Cl<sub>6</sub>HfMn [R-3] / r2SCAN meta-GGA / CBM effective mass 1.26 m_0
GeNa<sub>2</sub>PbSe<sub>4</sub> [Cm], +2.25% biaxial strain in the (010) plane / SevenNet-l3i5 (machine-learned potential) / cell volume per atom 26.8 Å³/atom
IrNi [Pm-3m], on the lattice of IrAl / PBEsol+SOC / magnetic moment 0.00 μ_B/atom
AlMo<sub>6</sub>Sn [Pm-3] / LAK / average DOS within approximately ±0.4 eV of the Fermi level 0.503 states/eV per atom / Mo<sub>3</sub>Sn–Mo<sub>3</sub>Al mixing energy (Pm-3n endmembers as reference) 3.668 meV per atom
AuF<sub>6</sub>NO<sub>2</sub> [P2/m], at 1 GPa / HSE06+D3(BJ) / lowest zone-center optical phonon frequency (negative if imaginary) 43.80 cm^-1
Mg2SiTe4 [I-42m] / GGA-PBEsol / modulus of rigidity (Hill average) 8.54 GPa / modulus of elasticity (Hill average) 22.78 GPa / C<sub>11</sub> 36.99 GPa / C<sub>12</sub> 13.19 GPa / C<sub>13</sub> 20.58 GPa / C<sub>33</sub> 24.19 GPa
Ag<sub>2</sub>Cl<sub>2</sub>CsI [P2<sub>1</sub>/m] / HSE06 hybrid DFT / lowest zone-center optical phonon frequency (negative if imaginary) 20.22 cm^-1
MgScTi [P3m1] / GGA-PBEsol / incompressibility 62 GPa
Al2O3 [P63/mmc] / HSE06 hybrid DFT / computed energy gap 6.19 eV [measured: Al2O3 (phase not stated): band gap = 8.85 eV (perpendicular orientation)]
Ag<sub>2</sub>HgSeSiTe<sub>3</sub> [Cm] / r2SCAN meta-GGA / formation energy -0.18 eV/atom
Ir<sub>3</sub>Re [P6<sub>3</sub>/mmc] / HSE06 hybrid DFT / lowest zone-center optical phonon frequency (negative if imaginary) 93.30 cm^-1
Cu<sub>8</sub>NiPt [P4/m] / PET-MAD-S 1.6 (machine-learned potential) / lowest zone-center optical phonon frequency (negative if imaginary) 110.0 cm^-1